DFT results

compound & system & theory & remark & transition level above valence band of orthorhombic HfO2 (+2/+1) [eV] \\
\hline
missing oxygen atom near the interface of o-HfO$_{2}$(100) on a-SiO$_{2}$ & 4.6 Å into the amorphous SiO2 from interface 2, at a site bonded to 2 Si & TASK & one site in one model; a metastable level in HSE06; not converged with the cell's size; the same calculation in HSE06 missed its lab check & 3.37 \\